Calculated properties

formula & case & theory & remark & result \\
\hline
hydroxylated h-La₂O₃(0001) with 10.0 OH nm⁻² & O atom (bonded to C, and to La of the surface; accepting an H bond from O) of intact adsorbed acetylacetone (enol), surface concentration Γ = 0.83 nm⁻² & r2SCAN ΔSCF on r2SCAN+rVV10 geometries & not checked against measurements; one of several forms of this termination; the surface is metastable, as it has a lower form; at best metastable, as a reacted form is lower; a bond of the surface opens & initial-state part of the O 1s shift (relative to O bonded to C in gaseous Hacac) -1.47 eV \\
a single Hf adatom on monolayer MoSe2 & - & DFT-PBEsol & the same calculation in r2SCAN+rVV10 missed its lab check on barriers; the adatom is metastable, as it's lower once it enters or rearranges the surface; functionals disagree on its spin & hopping diffusion barrier in the easiest direction 0.536 eV \\